Calculations on BaCuZnSn (space group R3m) with HSE yield a lowest optical phonon at the zone centre (negative if imaginary) of 58.07 cm⁻¹.
With DFT-LDA, we obtain for rhombohedral Ge5S2Se3 (space group R-3m) a lowest optical phonon at the zone centre (negative if imaginary) of -102.3 cm⁻¹.
Calculations on trigonal SeZn (space group P3m1) (with the lattice vectors of ZnS) with GGA-PBEsol yield a lowest optical phonon at the zone centre (negative if imaginary) of 20.87 cm⁻¹, a mean electronic relative permittivity of 7.160, a long-wavelength refractive index (mean over directions) of 2.676 and a birefringence (extraordinary less ordinary index) of 0.013. In the lab, unstrained SeZn (phase not stated) shows an electronic permittivity of 5.9 (optical dielectric constant) and a refractive index of 2.39 (single crystal, at 10600 nm, cubic).
Calculations on C2H3AgClN (space group P21/m) with r²SCAN+D3(BJ) yield a lowest optical phonon at the zone centre (negative if imaginary) of 22.61 cm⁻¹.
Calculations on tetragonal Ag2CuSbTe4 (space group I-42m) (uniaxial ε_[100] = +2%, ε⊥ = 0) with r²SCAN yield a lowest optical phonon at the zone centre (negative if imaginary) of 38.75 cm⁻¹.
Calculations on orthorhombic Li2O3Sn (space group Cmmm) (+2.4% axial strain in the [100] direction) with GGA-PBEsol yield a lowest optical phonon at the zone centre (negative if imaginary) of 213.4 cm⁻¹.
With HSE, we obtain for trigonal CaCu2Pb2Sc (space group P-3m1) (+1.5% biaxial strain parallel to (0001), zero out-of-plane strain) a lowest optical phonon at the zone centre (negative if imaginary) of 54.59 cm⁻¹.
With GGA-PBEsol, we obtain for monoclinic HfO2 (-1.2% axial strain in the [100] direction) a lowest optical phonon at the zone centre (negative if imaginary) of 124.7 cm⁻¹, a mean lattice thermal conductivity at 300 K of 13.33 W/(m K) and a mean lattice thermal conductivity at 300 K with a single isotope of each element of 13.38 W/(m K). Experimentally, unstrained HfO2 (monoclinic, P21/c) has a thermal conductivity of 1.14 W/(m K).